Simulation summary

Formula, Case, Theory, Remark, log10 of the rate constant (s⁻¹) for reaction from the adsorbed state at 300 °C, log10 of the rate constant (s⁻¹) for reaction from the adsorbed state at 400 °C
"hydroxylated α-cristobalite SiO2(101) (single silanols, 4.9 OH/nm²)", "reaction O-H* + Ge2H6 → O-GeH3* + GeH4 (first ligand exchange; GeH3 = germyl), cell area 1.63 nm²", transition-state theory on HSE06-D3(BJ)//r2SCAN+rVV10 with a CCSD(T) cluster correction, r2SCAN+rVV10 missed its lab check on barriers, -7.0, -4.3